{"formula": "W-O bond breaking by OH⁻(aq) in WO₃ modeled as a WO₂(OH)-OWO₂OH cluster", "case": "no further explicit waters, etchant at 1 mol/L, hydrolysis", "xc": "ωB97M-V/C-PCM//B3LYP-D4", "remark": "this method missed its lab check; the metal has fewer neighbors than in many solids, so may react far more easily than its film; the metal may hold too few waters; with so few waters the separated reactants lie too high, so the etchant seems too reactive; ωB97M-V's barriers on metals are below measured ones; forms with a further bridge, which can be much lower, were left out", "ΔG‡(25 °C, largest rise from reactants or any earlier minimum) [kJ mol⁻¹]": 23.2, "base-10 logarithm of the per-bond Eyring rate in s⁻¹ at 25 °C and an etchant concentration of 1 mol L⁻¹": 8.7}
{"formula": "wurtzite ZnO", "case": "(0001) film at +2% biaxial strain, lowest unconstrained path found for polarization reversal in 48 formula units", "xc": "r2SCAN+rVV10", "remark": "not checked against measurements", "energy barrier to polarisation reversal, ΔE_b [meV per formula unit]": 57.9}